Simulation summary

formula, space group, system, functional, remark, result
"Ge(100)-(2×1), with one H on each dimer atom", -, "etch step Br2(g) → Br (held as an anion, near the surface but with no covalent bond to it) + Br (on a further Ge and a further Ge), with the surface's Ge-Ge parted (the first reaction of Br2 near the Ge-Ge back bond of (*Ge)2GeBr2; once the site has reacted with 1 HBr), 1.28 nm² cell", transition-state theory on HSE06-D3(BJ)//r2SCAN+rVV10, r2SCAN+rVV10 missed its lab check on barriers; another bond may react more easily, log10 of the elementary-step rate per free surface site in s⁻¹ from the gas at p = 1 Torr and T = 25 °C 0.9; log10 of the elementary-step rate per free surface site in s⁻¹ from the gas at p = 1 Torr and T = 250 °C 1.3; log10 of the elementary-step rate per free surface site in s⁻¹ from the gas at p = 1 Torr and T = 600 °C 1.7; log10 of the rate constant in s⁻¹ for reaction from the adsorbed state at 25 °C 3.0; log10 of the rate constant in s⁻¹ for reaction from the adsorbed state at 250 °C 6.9; log10 of the rate constant in s⁻¹ for reaction from the adsorbed state at 600 °C 9.0
"substitutionally doped 2H-WS2 (P63/mmc, I on S, site fraction 6.25%, N_I = 2.3×10²¹ cm⁻³)", -, "bulk layered material, ordered neutral dopants, lattice constants fixed at pristine r2SCAN+rVV10 values, SOC neglected", TASK on r2SCAN+rVV10 geometries, the same calculation in HSE06 missed its lab check, optical effective mass m*_opt from rigidly filling the undoped host's conduction band with as many electrons 0.644 m0; rigid-band unscreened plasma energy of the pristine host at equal electron density 2.22 eV
reaction Al(acac)(CH3)* → Al(CH3)* + acac* on Al/Cu-terminated θ-CuAl2(101), -, acac: acetylacetonate, rev-vdW-DF2, this method puts whole depositions too far uphill, ΔE_rxn (species adsorbed separately) 0.80 eV
cubic diamond (carbon), -, "diffusion of C-site S via C vacancies, path: the lowest for long-range travel, charge 0", r²SCAN, a rival form or path lies close; this method missed its lab check, migration barrier at a hydrostatic volumetric strain of -1.5% 8.110 eV; migration barrier at a hydrostatic volumetric strain of +1.5% 7.673 eV; migration energy at -2% biaxial strain in the (001) plane for the most favorable orientation 7.757 eV; migration energy at +2% biaxial strain in the (001) plane for the most favorable orientation 6.997 eV; E_m under [110] uniaxial stress at -1% strain (most favourable orientation) 7.793 eV; E_m under [110] uniaxial stress at +1% strain (most favourable orientation) 7.760 eV
amorphous InGaO_x (In/Ga = 1/2), -, "O atom (neighbours Ga at 1.91 Å (which has 4 O), Ga at 2.04 Å (5 O), In at 2.20 Å (6 O); 3.63 Å from the defect) at interstitial H (charge -1; as H on metal; nearest metals Ga at 1.7 Å, In at 2.1 Å, Ga at 2.5 Å, Ga at 3.1 Å and Ga at 3.4 Å)", r²SCAN, such values missed their lab check; a learned potential made the glass; usually not the lowest form at this charge, C_Q(¹⁷O) 3.89 MHz; EFG tensor asymmetry 0.58
GaAs (gallium arsenide), "F-43m, #216", "nickel interstitial at the Ga-core 90-degree Shockley partial, Burgers vector 1/6⟨112⟩, line along ⟨110⟩, glide plane (111), core structure: glide set, with the double-period reconstruction, one defect per 16.0 Å of line", r²SCAN, "this method missed its lab check in Si; includes the potential of a charged line, which depends on the cell", "binding energy to the dislocation (positive = attractive) for a mid-gap Fermi level, charge state +1 at the core and 0 in the bulk 0.91 eV; defect–dislocation binding energy for q = +1, positive for attraction 1.22 eV"
gaseous NbCl4(NHtBu), -, name: (tert-butylamido)tetrachloroniobium, B2GP-PLYP-D3(BJ)//ωB97X-D3(BJ), not checked against measurements; the ion is at best metastable, adiabatic ionisation energy 8.61 eV
Li/Si co-substituted wurtzite GaN with cation-site fractions of 2.08% Li and 4.17% Si, -, "zero stress, single Ga45Si2LiN48 SQS, lowest-energy unconstrained switching path found, 48 f.u. reversed", GGA-PBEsol, not checked against measurements, switching barrier E_b 106.2 meV per formula unit
the reaction Al(CH3)2Cl* → Al(CH3)Cl* + CH3* on Al/Ni-terminated NiAl(110) precovered with 2.4 acac per nm², -, "1.64 nm² cell, acac: acetylacetonate", harmonic transition-state theory on r2SCAN+rVV10//rev-vdW-DF2, "the same calculation in rev-vdW-DF2 missed its lab check on clean surfaces' barriers; the saddle has no imaginary mode on a rigid slab; may be too fast, as any rise to the separated fragments isn't counted", "log10 k_f(200 °C) in s⁻¹ 7.0; log10 k_f(300 °C) in s⁻¹ 7.9; log10 k_f(400 °C) in s⁻¹ 8.6; log10 of the reactive sticking probability at 300 °C, assuming no blocking by the layer -0.4"
the reaction CH3CH2I* → C2H5* + I* on Mo(110) precovered with 2.3 (Cp) per nm², -, 1.75 nm² cell, harmonic transition-state theory on RPBE//rev-vdW-DF2, any barrier to entering the layer is left out, "log10 of the reactive sticking probability at 300 °C, assuming no blocking by the layer -5.2"
"initially bare rutile GeO2(110), after adsorbing 2.8 HF per nm²", -, 1.07 nm² cell, r2SCAN+rVV10, from a provisional projection; sensitive to the slab's thickness, "mean ICOHP in the starting surface of the oxygen–germanium back bonds that remain intact, surface O subsequently bonded to 1 added H -7.64 eV; mean ICOHP of the intact O–Ge back bonds after modification, for surface O bonded to 1 added H -5.24 eV"
amorphous indium gallium zinc oxide with an atomic ratio of In:Ga:Zn = 2:1:2, -, "O atom (neighbours Zn at 1.90 Å (which has 3 O), Zn at 1.99 Å (4 O), Zn at 2.03 Å (5 O), In at 2.40 Å (5 O); 2.14 Å from the defect) at an O vacancy with one H 3.8 Å away (charge 0; as H on metal; the missing O was bonded to 2 In and 1 Zn; the metals nearest to the vacant site are Zn at 1.6 Å, Ga at 1.8 Å, Zn at 2.2 Å, Zn at 3.1 Å and In at 3.1 Å)", LAK on r2SCAN geometries, not checked against measurements; a learned potential made the glass; this form is never the stable one in HSE06, oxygen-17 isotropic hyperfine coupling (HFC) -33.7 MHz; ¹⁷O HFC tensor principal value of least magnitude -23.0 MHz; ¹⁷O hyperfine tensor eigenvalue of second-largest magnitude -23.3 MHz; largest-magnitude principal value of the ¹⁷O hyperfine tensor -54.9 MHz
substitutional Ni on Ti sites at the (113) twin boundary of C54-TiSi2, -, "areal solute density 1/0.72 nm⁻², indices referred to a cell with a < b < c", GGA-PBEsol, not checked against measurements, "minimum segregation energy over all sites, relative to a substitutional site in bulk TiSi2 (negative if bound) -1.80 eV"
"Si(111), with one OH on each top Si atom", -, "ordered monolayer of the aminosilane C22H49NSi (O-H* + R-SiMe2(NMe2) → O-SiMe2R* + HNMe2, R = octadecyl), 2.61 molecules per nm², 1 per cell", r2SCAN+rVV10 on rev-vdW-DF2 geometries, not checked against measurements, energy of reaction per attached molecule starting from the unfunctionalised substrate and the gas (negative if downhill) -2.13 eV
reaction 2 Ni(EtCp)2(g) + 54 Al(CH3)2Cl(g) → Ni2Al3(s) + 24 AlH(CH3)2(g) + 27 Al(CH3)Cl2(g) + 18 C2H2(g) + 25 CH3(g), -, -, optB88-vdW//rev-vdW-DF2, "this method missed its lab check, putting depositions too far uphill", "electronic energy change of the reaction, ΔE 101.16 eV; reaction Gibbs energy at 200 °C with all gaseous species at partial pressures of 1 bar 68.64 eV; reaction Gibbs energy at 300 °C with all gaseous species at partial pressures of 1 bar 63.24 eV; reaction Gibbs energy at 400 °C with all gaseous species at partial pressures of 1 bar 57.78 eV"
WC (tungsten carbide), "P-6m2, #187", "He bound to the C vacancy, He surrounded by 4 W and 1 C, including the cost of creating the vacancy, relative to gas-phase He and pure elemental C", RPBE on rescaled r2SCAN geometries, not checked against measurements, dissolution energy neglecting zero-point vibrations 6.48 eV; energy of solution corrected for zero-point vibrations using r2SCAN frequencies 6.57 eV
bare (0001) face of beta-Si3N4, -, "surface Si atom (bonded to 3 N, and to Mo of the adsorbate; 0.1 Å below the adsorbate-free surface's top heavy atom) beside reacted Mo(CO)6 (split into C5MoO5 (on N and Si) and CO (on N and Si)), 0.67 nm⁻² coverage", r2SCAN on r2SCAN+rVV10 geometries, "the surface is metastable, as it has a lower form; other products may be lower", "net Bader charge of the silicon atom in the ground state 2.05 e; Si Bader charge (core-hole state, incl. hole charge) 1.86 e"
excess argon atom in a-WN, -, "zero-point energy omitted, average of the model structures", r²SCAN, "not checked against measurements; a most stable site has a host atom moved to another place, and a lower one may have been missed; a learned potential made the glass", "insertion energy at the most favourable site per atom, with respect to Ar gas 3.81 eV"
CH2C adsorbed on the Al/Rh-terminated (110) surface of RhAl precovered with Al at 15.8 nm⁻², -, lateral cell area: 1.01 nm², RPBE//rev-vdW-DF2, the same calculation in rev-vdW-DF2 missed its lab check on clean surfaces; the surface itself rearranges, formation energy relative to CH4(g) and H2(g) 2.89 eV; change in E_ads with respect to the pristine surface (positive = less strongly bound) -0.47 eV
insertion reaction SiH(CH3)3 + SiF2 → CH3Si(CH3)2SiHF2 in the gas phase, -, -, ωB97X-D3(BJ), -, Si–H distance in the product (broken bond) 3.29 Å; product Mayer bond order for the broken silicon–hydrogen bond 0.00; Si-Si distance (new bond in the product) 2.33 Å; Si-Si Mayer bond order (new bond in the product) 0.91; d(Si–H) of the new bond in the product 1.49 Å; MBO of the newly formed Si–H bond in the product 0.93
antiferrodistortive STO, -, "Ir_Ti, charge 0, spin 1/2, about C1 symmetry, nucleus: Sr with 12 O at 2.65 to 2.87 Å, 3.38 Å from the atom with the most spin", PBEsol on HSE06 geometries, some of the distortion may be the host's own; the isotropic part lacks core polarization, isotropic hyperfine interaction constant A_iso for ⁸⁷Sr -0.63 MHz; dipolar hyperfine coupling constant T of ⁸⁷Sr (A∥ = a_iso + 2T) -0.19 MHz
4H-silicon carbide, -, "Mg_Si-S_C associate, 4H polytype, charge +1, spin 1/2, on the quasi-cubic site of C and the quasi-cubic site of Si, about C1 symmetry, nucleus: C with 3 Si at 1.85 to 1.87 Å and 1 Mg at 2.10 Å, with the most spin", HSE06, -, "isotropic ¹³C hyperfine coupling constant 43.0 MHz; dipolar part of the ¹³C hyperfine interaction, (A∥ − A_iso)/2 44.8 MHz; net unpaired spin inside the atomic Voronoi polyhedron 0.465 electrons; s-projected spin magnetization within the atom's PAW sphere 0.014 electrons; p contribution to the site's PAW-sphere spin magnetisation 0.253 electrons"
a free-standing (010) film of 6 cation layers cut from polar orthorhombic (Pca21) ZrO2, -, "polar axis c, 2×1 cell, bare, doped with 1 Ti for Zr per 54 Å² cell, dopants in the middle layers", r2SCAN+rVV10, not checked against measurements, average effective coordination number of Ti 5.4; mean Ti–ligand bond length 1.958 Å; average net Bader charge per Ti atom 2.34 e; mean change of the bond vectors well away from the dopants 0.13 Å
Si dangling bond back-bonded to two O atoms and one Si atom near the SiO2/Si0.75Ge0.25(110) interface (Si0.75Ge0.25 strained to Si), -, "1.4 Å into the amorphous SiO2 from interface 1, total charge 0, reaction: Si-Cl + H2O → Si-OH + HCl", r2SCAN+rVV10, one path at one site in one model; not checked against measurements, energy of reaction (final minus initial state) -0.03 eV